Simulation summary

CaZnSn₂ [P4/nmm] was studied in DFT-r2SCAN, where its volume equals 24 Å³ per atom.

Within r2SCAN+rVV10, Ba₄P₂Te [I4̄2d] is found to have a volume of 35 Å³ per atom.